Computed values

| Formula | Symmetry | Case | Functional | Remark | Result |
|---|---|---|---|---|---|
| hexagonal zinc(II) oxide (ZnO) | P6_3mc | F substituting for O at the I1 intrinsic stacking fault on (0001), charge state +1 | r²SCAN | - | Bader charge of F at the site nearest the fault plane -0.81 e; nearest-neighbour distance of F at the site closest to the fault plane 2.163 Å; Bader charge on F in the bulk-like region far from the fault -0.81 e; nearest-neighbor distance of F far from the fault 2.163 Å |
| SiO2 (amorphous, 4.1 surface OH per nm²) | - | F atom (in a molecule with no bond to the surface; bonded to Cl) of intact adsorbed ClF3, adsorbate coverage of 0.69 per nm² | r2SCAN on r2SCAN+rVV10 geometries | one small patch, and a learned potential made the glass; the surface is metastable, as it has a lower form; less sure, as electrons probably drifted into a level that the hole pulls down | atoms-in-molecules (AIM) charge on F with the core vacancy present and its charge counted 0.14 e; core-hole-induced increase in the adsorbate's Bader electron count (overestimates CT) 0.34 |
| bixbyite In2O3 | Ia-3 | F on O's site next to interstitial F, charge 0, atom: F with 3 In at 2.11 to 2.27 Å, 1 F at 2.38 Å and 2 O at 2.63 to 2.70 Å, part of the defect | r²SCAN | - | F Bader charge q (ground state) -0.79 e |
| β-gallium(III) oxide | - | carbon–fluorine defect pair (C_O–F_O), charge -1, on the O site with 4 Ga at 1.87 to 2.07 Å and the O site with 3 Ga at 1.84 to 1.94 Å, atom: F with 3 Ga at 1.84 to 2.36 Å, part of the defect | r²SCAN | - | F Bader charge q (ground state) -0.80 e |
| clean Si(100)-p(2×2) with buckled dimers | - | F atom (in BF2; bonded to B; one of 2 alike) of reacted BF3 (split into BF2 (on Si) and F (on Si)), adsorbate coverage of 0.85 per nm² | r2SCAN on r2SCAN+rVV10 geometries | other products may be lower | ground-state QTAIM charge of F -0.83 e; atoms-in-molecules (AIM) charge on F with the core vacancy present and its charge counted -0.02 e; core-hole-induced increase in the adsorbate's Bader electron count (overestimates CT) 0.40 |
| bare TiN(100) | - | F atom (bonded to C) of intact adsorbed CF3COOH, coverage 0.86 per nm² | r2SCAN on r2SCAN+rVV10 geometries | at best metastable, as a reacted form is lower | ground-state QTAIM charge of F -0.66 e |
| Cu | Fm-3m | F trapped at a vacancy, F next to 12 Cu | r²SCAN | - | Bader charge on F -0.74 e; V_Bader(F) 9.9 Å³ |
| cubic tungsten (W) | Pm-3n | fluorine interstitial (F_i), lowest-energy site, F coordinated by 5 W | r²SCAN | - | Bader charge on F -0.84 e; V_Bader(F) 7.0 Å³ |
| wurtzite GaN | P63mc | B on Ga's site next to interstitial F, charge -1, atom: F with 1 B at 1.37 Å, part of the defect | r²SCAN | - | F Bader charge q (ground state) -0.90 e |
| β-Si3N4(0001) with 6.0 F and 6.0 NH per nm² | - | F atom (bonded to N of the surface) of reacted F2 (split into F (on N) and F (on Si)), adsorbate coverage of 0.67 per nm² | r2SCAN on r2SCAN+rVV10 geometries | other products may be lower; less sure, as electrons probably drifted into a level that the hole pulls down | atoms-in-molecules (AIM) charge on F with the core vacancy present and its charge counted 0.06 e; core-hole-induced increase in the adsorbate's Bader electron count (overestimates CT) 0.49 |
| (0001) face of ruthenium with 25% of its hcp hollows filled by oxygen in a 2×2 superstructure | - | F atom (bonded to Ru of the surface) of intact adsorbed ClF3, adsorbate coverage of 0.99 per nm² | r2SCAN on r2SCAN+rVV10 geometries | partly dissociated, with a bond stretched by over 18%; at best metastable, as a reacted form is lower | ground-state QTAIM charge of F -0.60 e; atoms-in-molecules (AIM) charge on F with the core vacancy present and its charge counted -0.02 e; core-hole-induced increase in the adsorbate's Bader electron count (overestimates CT) 0.61 |
| amorphous Al2O3 surface with F at an areal density of 7.2 atoms/nm² | - | F atom (in F6Mo; bonded to Mo; one of 2 alike) of reacted MoF6 (turned into F6MoO (with O from the slab, on Al)), adsorbate coverage of 0.90 per nm² | r2SCAN on r2SCAN+rVV10 geometries | one small patch, and a learned potential made the glass; the surface is metastable, as it has a lower form; other products may be lower; less sure, as electrons probably drifted into a level that the hole pulls down | atoms-in-molecules (AIM) charge on F with the core vacancy present and its charge counted 0.06 e; core-hole-induced increase in the adsorbate's Bader electron count (overestimates CT) 0.26 |
| clean RuAl(110) | - | F atom (bonded to Al and Ru of the surface; one of 2 alike) of reacted NF3 (split into N (on Al and Ru) and 3 × F (on Al and Ru)), adsorbate coverage of 1.00 per nm² | r2SCAN on r2SCAN+rVV10 geometries | other products may be lower | ground-state QTAIM charge of F -0.83 e; atoms-in-molecules (AIM) charge on F with the core vacancy present and its charge counted -0.10 e; core-hole-induced increase in the adsorbate's Bader electron count (overestimates CT) 0.30; full span of initial-state F 1s XPS shifts within the set of like atoms (highest − lowest) 0.07 eV |
| TiSi2 | Fddd | F trapped at a vacancy of Ti, F next to 1 Si and 1 Ti | r²SCAN | - | Bader charge on F -0.92 e; V_Bader(F) 10.4 Å³ |
| fluorite calcium fluoride | - | calcium vacancy defect (Vac_Ca), charge -2, atom: F with 3 Ca at 2.25 Å, 2.6 Å from the defect | r²SCAN | - | F Bader charge q (ground state) -0.83 e; defect-induced change in the Bader charge on fluorine 0.02 e |
| Si-terminated bare CoSi2(111) surface (outermost trilayer Si-Co-Si) | - | F atom (in CF; bonded to C) of reacted CF2 (split into CF (on Co and Si) and F (on Si)), adsorbate coverage of 0.91 per nm² | r2SCAN on r2SCAN+rVV10 geometries | other products may be lower | ground-state QTAIM charge of F -0.67 e; atoms-in-molecules (AIM) charge on F with the core vacancy present and its charge counted -0.01 e; core-hole-induced increase in the adsorbate's Bader electron count (overestimates CT) 0.62 |
| bare Ir(111) | - | F atom (bonded to Ti, and to Ir of the surface; one of 2 alike) of intact adsorbed TiF4, coverage 0.98 per nm² | r2SCAN on r2SCAN+rVV10 geometries | - | ground-state QTAIM charge of F -0.66 e; atoms-in-molecules (AIM) charge on F with the core vacancy present and its charge counted -0.03 e; core-hole-induced increase in the adsorbate's Bader electron count (overestimates CT) 0.50 |
| pristine Mo(110) | - | F atom (bonded to C; F-C 1.34 Å; one of 3 alike) of intact adsorbed hexafluoroacetylacetone (enol), adsorbate coverage of 0.89 per nm² | r2SCAN on r2SCAN+rVV10 geometries | - | ground-state QTAIM charge of F -0.67 e; atoms-in-molecules (AIM) charge on F with the core vacancy present and its charge counted 0.04 e; core-hole-induced increase in the adsorbate's Bader electron count (overestimates CT) 0.50; full span of initial-state F 1s XPS shifts within the set of like atoms (highest − lowest) 0.21 eV |
| hydroxylated monoclinic HfO2(-111) surface (2.3 terminal OH/nm², 2.3 bridging OH/nm²) | - | F atom (bonded to Hf of the surface; accepting an H bond from O; one of 2 alike) of reacted F2 (split into 2 × F (on Hf)), adsorbate coverage of 0.76 per nm² | r2SCAN on r2SCAN+rVV10 geometries | other products may be lower | ground-state QTAIM charge of F -0.73 e; atoms-in-molecules (AIM) charge on F with the core vacancy present and its charge counted 0.02 e; core-hole-induced increase in the adsorbate's Bader electron count (overestimates CT) 0.26; full span of initial-state F 1s XPS shifts within the set of like atoms (highest − lowest) 0.11 eV |
| AlN(0001) with its top Al layer fully capped by NH2 and NH3 in a 3:1 ratio | - | F atom (no bond to the surface; accepting 3 H bonds from N) of reacted hexafluorobutadiene (split into C4HF5 (with H from the slab, on N) and F (with no bond to the surface)), adsorbate coverage of 1.00 per nm² | r2SCAN on r2SCAN+rVV10 geometries | the slab has an unscreened polarization field; other products may be lower | ground-state QTAIM charge of F -0.80 e; atoms-in-molecules (AIM) charge on F with the core vacancy present and its charge counted -0.01 e; core-hole-induced increase in the adsorbate's Bader electron count (overestimates CT) 0.18 |
| an extra F atom in amorphous Ti42Si8N50 | - | in one cell, at the most stable site, with nearby atoms Ti 2.03, Ti 2.10, Ti 2.36 Å away | r²SCAN | a most stable site has a host atom moved to another place, and a lower one may have been missed; a learned potential made the glass | F Bader charge -0.81 e; approximate partial volume of F 7.5 Å³; largest single-atom displacement in the host matrix (species: N) 2.88 Å |
| monoclinic ZrO2(-111) hydroxylated to 4.5 bridged OH groups/nm² | - | F atom (in C2F3O2; bonded to C, and to Zr of the surface) of reacted CF3COOH (split into C2F3O2 (on Zr) and H (on O)), adsorbate coverage of 0.75 per nm² | r2SCAN on r2SCAN+rVV10 geometries | other products may be lower | ground-state QTAIM charge of F -0.68 e; atoms-in-molecules (AIM) charge on F with the core vacancy present and its charge counted 0.04 e; core-hole-induced increase in the adsorbate's Bader electron count (overestimates CT) 0.10 |
| clean NiSi(010) slab (Miller indices referred to the Pnma cell with b shortest) | - | F atom (bonded to Si of the surface) of reacted SiF2 (split into FSi (on Ni and Si) and F (on Si)), adsorbate coverage of 0.89 per nm² | r2SCAN on r2SCAN+rVV10 geometries | the thin slab distorts; the surface is metastable, as it has a lower form; other products may be lower | ground-state QTAIM charge of F -0.87 e; atoms-in-molecules (AIM) charge on F with the core vacancy present and its charge counted -0.09 e; core-hole-induced increase in the adsorbate's Bader electron count (overestimates CT) 0.31 |
| bare InP(110) | - | F atom (bonded to P of the surface) of reacted XeF2 (split into Xe (with no bond to the surface), F (on P) and F (on In)), coverage 0.68 per nm² | r2SCAN on r2SCAN+rVV10 geometries | other products may be lower | ground-state QTAIM charge of F -0.81 e; atoms-in-molecules (AIM) charge on F with the core vacancy present and its charge counted -0.05 e; core-hole-induced increase in the adsorbate's Bader electron count (overestimates CT) 0.20 |
| monoclinic IGZO (InGaZnO4) | P2/m | fluorine–fluorine defect pair (F_i–F_i), Ga and Zn ordered in rows, charge -2, on the O site with 2 Ga at 1.90 Å and 2 Zn at 1.99 to 2.34 Å, atom: F with 1 Ga at 1.87 Å, 2 Zn at 1.99 to 2.18 Å and 2 O at 2.37 to 2.42 Å, part of the defect | r²SCAN | - | F Bader charge q (ground state) -0.80 e |
| cubic cobalt aluminide (CoAl) | Pm-3m | F_i migration, highest saddle point along the three-dimensional migration path, F adjacent to 2 Al and 3 Co | r²SCAN | run without spin, though r2SCAN would give the crystal moments | Bader charge on F -0.99 e; V_Bader(F) 8.1 Å³ |
| HfZrO4 | Pc | F on O's site next to interstitial H, polar orthorhombic phase, Hf and Zr in alternate (001) planes, charge -2, on the O site with 2 Zr at 2.04 to 2.16 Å and 1 Hf at 2.13 Å, atom: F with 1 Hf at 2.18 Å, 2 Zr at 2.24 to 2.33 Å and 5 O at 2.52 to 2.72 Å, part of the defect | r²SCAN | - | F Bader charge q (ground state) -0.82 e |
| gaseous trifluoromethane (CHF3) | - | F atom (bonded to C; one of 3 alike), isolated gas-phase molecule | r2SCAN on r2SCAN+rVV10 geometries | - | ground-state QTAIM charge of F -0.66 e; atoms-in-molecules (AIM) charge on F with the core vacancy present and its charge counted 0.09 e |
| cubic cobalt (Co) | Fm-3m | fluorine interstitial (F_i), ferromagnetic state, most favorable site, F–Co coordination number 4 | RPBE | - | Bader charge on F -0.72 e; V_Bader(F) 7.7 Å³; F magnetic moment 0.08 μ_B; net magnetic moment change vs. the perfect lattice -0.1 μ_B |
| added fluorine atom in amorphous WN | - | in one cell, at the highest saddle of the easiest endless path, with nearby atoms W 2.05, N 2.26, N 2.30, W 2.40, W 2.45 Å away | r²SCAN | a learned potential made the glass | F Bader charge -0.75 e; approximate partial volume of F 5.6 Å³; largest single-atom displacement in the host matrix (species: N) 1.33 Å |
| Si0.5Ge0.5(100)(2×1) surface with one hydrogen atom bonded to each end of every dimer | - | F atom (in CF2; bonded to C; one of 2 alike) of reacted CF2 (inserted into a surface Ge-Si bond), adsorbate coverage of 0.82 per nm² | r2SCAN on r2SCAN+rVV10 geometries | one random arrangement of the alloy; other products may be lower | ground-state QTAIM charge of F -0.67 e; atoms-in-molecules (AIM) charge on F with the core vacancy present and its charge counted 0.04 e; core-hole-induced increase in the adsorbate's Bader electron count (overestimates CT) 0.41 |